DFT results

Within GGA-PBEsol, Sb₃AgSn (Cm) is found to have an average Sb-site bond length (12 nearest neighbors) of 3.361 angstrom.